DFT results

Crystal	Symmetry	System	Theory	Remark	Result
tetragonal (P42/nmc) HfO2 with La on 3.12% of the cation sites and Nb on 3.12% of the cation sites	-	stress-free, one quasi-random Hf30LaNbO64 cell	HSE06	not checked against measurements; the tetragonal cell is distorted, and is tetragonal only on average	average ion-clamped dielectric constant ε∞ 4.43
dried amorphous SiO2 surface exposing strained Si sites (free OH density 1.4 nm⁻²)	-	reaction O-H* + HfCl4 → O-HfCl3* + HCl at a full inhibitor layer of aniline (bound by aniline → C6H6N* + H*; 1.4 per nm²), less one molecule per cell,, A = 1.45 nm², P = 10 Pa	transition-state theory on r2SCAN+rVV10	not checked against measurements; one patch of a glass that a learned potential made; the slab has a lower form; with estimated vibrations	log10 of the prefactor of the reaction from the adsorbed state in s⁻¹ at 250 °C 13.3; decadic logarithm of the rate coefficient in s⁻¹ for reaction out of the adsorbed state at 250 °C 0.9
ordered Hf0.5Zr0.5O2	Pc	point defect Ti_Hf, polar orthorhombic phase, Hf and Zr in alternate (001) planes, charge +2, spin 1, about C1 symmetry, nucleus: Ti with 7 O at 1.90 to 2.21 Å, part of the defect, 2.21 Å from the atom with the most spin	r2SCAN on HSE06 geometries	transition-metal guests' couplings missed their lab check; a lower, rearranged state exists; the orbital term is left out, and may be large; in a test radical the isotropic part was over 25% off the all-electron value	⁴⁷Ti anisotropic hyperfine coupling b (A∥ = a + 2b) 0.07 MHz
N adlayer on CsCl-type RuSi (110) with a mixed Ru–Si termination	-	A = 0.97 nm²	optB88-vdW//rev-vdW-DF2	not checked against measurements	integral formation energy per adsorbate at 1.0 nm⁻², referred to gaseous N2 -0.09 eV